DFT results

formula, symmetry, case, theory, largest long-lived d-shell local moment in the paramagnetic state [Bohr magnetons], largest instantaneous d-shell magnetic moment [Bohr magnetons], mass enhancement m*/m
Fe3CoAl4, "P4/mmm, No. 123", -, PBEsol+DMFT, 0.623, 1.732, 1.698
NbWZr2S8, P3m1, at 1 GPa, PBEsol+DMFT, 0.271, 1.695, 1.177